Computed values

[r²SCAN] zinc-blende cadmium selenide: νH = 0.367, aggregate compressional wave velocity VP = 3.628 km/s, transverse acoustic velocity vT in polycrystalline form = 1.662 km/s, elastic-constant Debye temperature TD = 181.7 K; vs lab value: CdSe (P63mc): Poisson's ratio 0.37, longitudinal speed of sound 3.86 km/s (single crystal, 300 K, piezoelectrically active mode), transverse speed of sound 1.54 km/s (single crystal, 300 K, piezoelectrically active shear mode), Debye temperature 181.7 K (at 0 K)
[GGA-PBEsol] CaYCu4 (F-43m): νH = 0.319, aggregate compressional wave velocity VP = 4.569 km/s, transverse acoustic velocity vT in polycrystalline form = 2.355 km/s, elastic-constant Debye temperature TD = 308.7 K
[LDA] GaPtNb (F-43m): νH = 0.329, aggregate compressional wave velocity VP = 5.098 km/s, transverse acoustic velocity vT in polycrystalline form = 2.571 km/s, elastic-constant Debye temperature TD = 330.4 K
[GGA-PBEsol] TaAlRu4 (F-43m): νH = 0.399, aggregate compressional wave velocity VP = 5.444 km/s, transverse acoustic velocity vT in polycrystalline form = 2.234 km/s, elastic-constant Debye temperature TD = 306.1 K
[GGA-PBEsol] Cs3SeO4F (P-43m): νH = 0.311, aggregate compressional wave velocity VP = 3.048 km/s, transverse acoustic velocity vT in polycrystalline form = 1.595 km/s, elastic-constant Debye temperature TD = 183.7 K
[r²SCAN] MgTe (Fm-3m): νH = 0.224, aggregate compressional wave velocity VP = 4.475 km/s, transverse acoustic velocity vT in polycrystalline form = 2.669 km/s, elastic-constant Debye temperature TD = 295.9 K
[LDA] Nb3HfC4 (Pm-3m): νH = 0.210, aggregate compressional wave velocity VP = 8.098 km/s, transverse acoustic velocity vT in polycrystalline form = 4.905 km/s, elastic-constant Debye temperature TD = 723.9 K
[r²SCAN] AgNi4La (F-43m): νH = 0.335, aggregate compressional wave velocity VP = 4.679 km/s, transverse acoustic velocity vT in polycrystalline form = 2.329 km/s, elastic-constant Debye temperature TD = 317.5 K